crystal; case; method; remark; result
4H-silicon carbide; copper incorporated on the silicon sublattice (Cu_Si), 4H polytype, charge +1, spin 1, on the hexagonal site of Si, about C1 symmetry, nucleus: C with 3 Si at 1.87 to 1.90 Å and 1 Cu at 2.00 Å, 3.3 Å from the atom with the most spin; r²SCAN on HSE06 geometries; in a test radical the isotropic part was over 25% off the all-electron value; "¹³C Fermi contact term a 22.1 MHz; dipolar part of the ¹³C hyperfine interaction, (A∥ − A_iso)/2 10.8 MHz"
cubic diamond (carbon); substitutional magnesium atom (Mg_C), charge +1, spin 3/2, about Td symmetry, nucleus: C with 4 C at 1.49 to 1.55 Å, 1.49 Å from the atom with the most spin, mean of 12 alike; DD-PBE0 on HSE06 geometries; -; "¹³C Fermi contact term a -4.99 MHz; dipolar part of the ¹³C hyperfine interaction, (A∥ − A_iso)/2 0.97 MHz; atomic spin population (Voronoi partitioning) 0.011 electrons"